{"formula": "Sc3InGa2N6", "sg": "Cm", "case": "neutral Ga vacancy (site 2 of 2), 24-atom cell", "xc": "r2SCAN+rVV10", "calculated widest DOS gap near the Fermi level EF [eV]": 1.918, "calculated gap between the highest occupied and lowest unoccupied levels [eV]": 0.000}
{"formula": "WTe2", "case": "sheet", "xc": "HSE06", "calculated widest DOS gap near the Fermi level EF [eV]": 1.761, "calculated gap between the highest occupied and lowest unoccupied levels [eV]": 1.761}